Computed values

Sr2Ru4Si2AsP (space group Amm2) (-1% uniaxial strain along [010]) was studied in PBEsol+DMFT, where its largest lasting moment of a d shell in the paramagnet equals 0.061 μB, its largest instantaneous moment of a d shell equals 1.411 μB and its mass enhancement of the quasiparticles equals 1.098. KRbIn2As2O (space group Cm) was studied in r2SCAN, where its mean electron effective mass equals 0.17 m_e.